{"compound": "0.25 ML O(fcc)/Ir(111)-(2×2)", "system": "surface Ir atom (bonded to 9 Ir, and to I of the adsorbate; 1.2 Å below the adsorbate-free surface's top heavy atom; one of 4 alike) beside reacted HfI4 (split into HfI3 (on Ir and O) and I (on Ir)), adsorbate coverage of 0.98 per nm²", "method": "PBEsol ΔSCF on r2SCAN+rVV10 geometries", "remark": "its lab check passed, but had no case like this; other products may be lower", "Fermi-referenced Ir 4f7/2 XPS binding energy calibrated to a single measured peak [eV]": 60.46, "Ir 4f7/2 binding energy shift relative to the substrate peak [eV]": -0.35}